Computed values

Within r²SCAN on r²SCAN+rVV10 geometries, a surface W atom (bonded to 10 W, and to 2 O and Ru of the adsorbate; 0.1 Å above the adsorbate-free surface's top heavy atom) beside reacted RuO4 (split into Ru (on W) and 4 × O (on W)) on adsorbate-free W(110) (surface coverage 0.88 nm⁻²) (remark: other products may be lower) is found to have a Bader charge of W (ground state) of 0.86 e and a Bader charge of W (with the core hole, counting its charge) of 0.30 e.